Task: estimate the GGA-PBEsol result for ordered Ge0.5Si5.5C in R3m (-2.4% strain applied along the [0001] axis).
Answer: lowest ω_opt(Γ) (< 0 if imaginary) 54.85 cm⁻¹

Task: estimate the MACE-MPA-0 (machine-learned potential) result for SrBe2P2 (strontium beryllium phosphide) in I4/mmm.
Answer: lowest ω_opt(Γ) (< 0 if imaginary) 101.3 cm⁻¹

Task: estimate the r²SCAN result for Li2InAlS2Se2 in C2.
Answer: lowest ω_opt(Γ) (< 0 if imaginary) 81.63 cm⁻¹

Q: What does r²SCAN give for the Ca-Ti-Ir-In compound CaTiIrIn in F-43m?
A: The lowest ω_opt(Γ) (< 0 if imaginary) is 127.0 cm⁻¹.

Q: What does GGA-PBEsol give for NaGaO2 (sodium gallium oxide) in I-42d (-3% (100) biaxial strain)?
A: The lowest ω_opt(Γ) (< 0 if imaginary) is 151.6 cm⁻¹, the average high-frequency dielectric constant is 3.216 and the directionally averaged long-wavelength refractive index is 1.793.

Task: estimate the EAM (force field) result for ZrPd3Au2 in Cmmm (+2% biaxial strain in the (001) plane).
Answer: lowest ω_opt(Γ) (< 0 if imaginary) 65.95 cm⁻¹

Q: What does PET-OMAD-S (machine-learned potential) give for the Sr-Sn compound SrSn5 in P6/mmm?
A: The lowest ω_opt(Γ) (< 0 if imaginary) is 35.81 cm⁻¹.

Q: What does r²SCAN give for NaTlCdSe2 (sodium thallium cadmium selenide) in C2/m (lattice fixed to that of NaTlCdTe2)?
A: The lowest ω_opt(Γ) (< 0 if imaginary) is 23.17 cm⁻¹.

Task: estimate the GGA-PBEsol result for CaAg2Te2 (calcium silver telluride) in P-3m1.
Answer: lowest ω_opt(Γ) (< 0 if imaginary) 44.70 cm⁻¹

Task: estimate the r2SCAN+rVV10 result for 1T-MnSe2 in P-3m1 (+0.75% (0001) biaxial strain).
Answer: lowest ω_opt(Γ) (< 0 if imaginary) 138.9 cm⁻¹

Q: What does GGA-PBEsol give for Cu2ZnSnSe3S in Cm?
A: The lowest ω_opt(Γ) (< 0 if imaginary) is 58.22 cm⁻¹.

Q: What does EAM (force field) give for Ti4W5 in P-3m1?
A: The lowest ω_opt(Γ) (< 0 if imaginary) is 102.4 cm⁻¹.

Q: What does rVV10 give for Sn2Ge2Se3Te in Pm?
A: The lowest ω_opt(Γ) (< 0 if imaginary) is 24.65 cm⁻¹.

Task: estimate the SevenNet-l3i5 (machine-learned potential) result for Ba2As2O7 in Imma.
Answer: lowest ω_opt(Γ) (< 0 if imaginary) -136.7 cm⁻¹

Task: estimate the GGA-PBEsol result for In2Al2NP3 in Amm2 (-4.5% (001) biaxial strain).
Answer: lowest ω_opt(Γ) (< 0 if imaginary) 38.98 cm⁻¹

Task: estimate the GGA-PBEsol result for Cs2AgRhF6 (cesium silver rhodium fluoride) in Fm-3m.
Answer: lowest ω_opt(Γ) (< 0 if imaginary) 67.12 cm⁻¹ and Δn (n_e − n_o) 0.000

Q: What does r²SCAN give for NaAlS2 (sodium aluminum sulfide) in I-42d (lattice fixed to that of AgAlS2)?
A: The lowest ω_opt(Γ) (< 0 if imaginary) is 69.24 cm⁻¹, the average high-frequency dielectric constant is 3.722, the directionally averaged long-wavelength refractive index is 1.929 and the Δn (n_e − n_o) is 0.060.

Task: estimate the HSE result for Li5NBr2 in Immm (under +1.12% shear between [010] and [100]).
Answer: lowest ω_opt(Γ) (< 0 if imaginary) 78.86 cm⁻¹

Q: What does SevenNet-0 (machine-learned potential) give for Ti3C (titanium carbide) in R-3c?
A: The lowest ω_opt(Γ) (< 0 if imaginary) is 111.0 cm⁻¹.

Task: estimate the AM05 result for BaCuSb (barium copper antimonide) in P-6m2.
Answer: lowest ω_opt(Γ) (< 0 if imaginary) 92.60 cm⁻¹

Q: What does r2SCAN+D3(BJ) give for CaSc2SnO6 in R3?
A: The lowest ω_opt(Γ) (< 0 if imaginary) is 175.2 cm⁻¹, the average high-frequency dielectric constant is 4.036, the directionally averaged long-wavelength refractive index is 2.009 and the Δn (n_e − n_o) is -0.065.

Task: estimate the LDA result for Mg2PdO4 (magnesium palladium oxide) in Cmmm.
Answer: lowest ω_opt(Γ) (< 0 if imaginary) 170.2 cm⁻¹, average high-frequency dielectric constant 4.819 and directionally averaged long-wavelength refractive index 2.195

Q: What does GGA-PBEsol give for Ti5MoSi2 in P-4m2?
A: The lowest ω_opt(Γ) (< 0 if imaginary) is 110.4 cm⁻¹.

Task: estimate the GGA-PBEsol result for the Cu-Ga-Al compound CuGaAl in P4/nmm.
Answer: lowest ω_opt(Γ) (< 0 if imaginary) 111.5 cm⁻¹, ab-plane electron-phonon resistivity at room temperature 5.611 μΩ-cm, e-ph resistivity at room temperature (I ∥ c) 6.192 μΩ-cm, electron-phonon mass enhancement parameter λ 0.334 and conduction-electron mean free path at room temperature 16.97 nm